DFT results

Compound  Space group  System  Theory  Mean outward displacement of first-shell atoms from the defect site [Å]  Maximum change in position of a host atom [Å]
Ga$_{2}$Al$_{2}$P$_{3}$As  C2  point defect $\mathrm{V_{Al}}^{0}$, 32-atom cell  PBEsol  -0.158  0.315